With r2SCAN+U+rVV10, we obtain for Ni14O13F2 (R-3m) a total magnetic moment per atom of 0.0 μB per atom.

In the lab, Bi2O3 (β, tetragonal, P-421c) shows a band gap of 2.58 eV. Calculations on Bi2O3 (Pnma) with DFT-HSE06 yield a calculated direct band gap of 2.52 eV.

Calculations on KCu2Cl4F (P-1) with DFT-r2SCAN yield a max. atomic moment of 0.63 μB, a magnetization of 0.00 T and an energy advantage of parallel spin alignment over the best alternative arrangement of -4 meV per magnetic atom.

Calculations on BeZnSrN2 (Fmmm, no. 69) with DFT-HSE06 yield a calculated direct band gap of 2.73 eV.

Calculations on Nb8Mn12Be3Zn (P2/m) with DFT-r2SCAN yield a total magnetic moment per atom of 0.0 μB per atom.

With DFT-r2SCAN, we obtain for Co2BiO6 (P-31m, no. 162) a formation energy per atom of -1.1 eV/atom.

Calculations on MoCuS2 (F-43m, no. 216) with r2SCAN+rVV10 yield a formation energy per atom of -0.5 eV/atom.

Calculations on Cu3LiCs2F12 (R-3m, no. 166) with DFT-HSE06 yield an atomic volume of 15 Å³ per atom.

Calculations on VSb2Se7 (P-1) with r2SCAN+rVV10 yield an atomic volume of 26 Å³ per atom.

Calculations on Cu3Ag2O6 (P-1, no. 2) with DFT-r2SCAN yield a density ρ of 6.18 g/cm3, a cohesive energy per atom of 3.60 eV/atom and a D(EF) of 0.376 per eV per atom.

Calculations on HfGaScO5 (P-1, no. 2) with DFT-r2SCAN yield a formation energy per atom of -3.2 eV/atom.

With DFT-r2SCAN, we obtain for Li6O4 (P3112, no. 151) a total magnetic moment per atom of 0.0 μB per atom.